Calculations on Mn2TaGa (P4/mmm, tetragonal) with r2SCAN yield a plasma frequency of 3.07 eV, a rms Fermi velocity of 2.99 ×10⁵ m/s, a resistivity times mean free path of 16.7 ×10⁻¹⁶ Ω m², a lowest plasma frequency of 1.41 eV, a highest plasma frequency of 3.62 eV and a resistivity times mean free path along best axis of 12.2 ×10⁻¹⁶ Ω m².
With r2SCAN, we obtain for CaY3Mg8 (P3m1, trigonal) a plasma frequency of 2.83 eV, a rms Fermi velocity of 3.27 ×10⁵ m/s, a resistivity times mean free path of 21.2 ×10⁻¹⁶ Ω m², a lowest plasma frequency of 2.40 eV, a highest plasma frequency of 3.02 eV and a resistivity times mean free path along best axis of 19.1 ×10⁻¹⁶ Ω m².
With r2SCAN, we obtain for La2Pd3AgGa4 (P-4m2) a plasma frequency of 4.48 eV, a rms Fermi velocity of 4.92 ×10⁵ m/s, a resistivity times mean free path of 12.6 ×10⁻¹⁶ Ω m², a lowest plasma frequency of 3.30 eV, a highest plasma frequency of 4.96 eV and a resistivity times mean free path along best axis of 10.0 ×10⁻¹⁶ Ω m².
With r2SCAN, we obtain for Ni2GeS3 (Cc, monoclinic) a plasma frequency of 1.89 eV, a rms Fermi velocity of 1.90 ×10⁵ m/s, a resistivity times mean free path of 28.6 ×10⁻¹⁶ Ω m², a lowest plasma frequency of 1.56 eV, a highest plasma frequency of 2.17 eV and a resistivity times mean free path along best axis of 22.4 ×10⁻¹⁶ Ω m².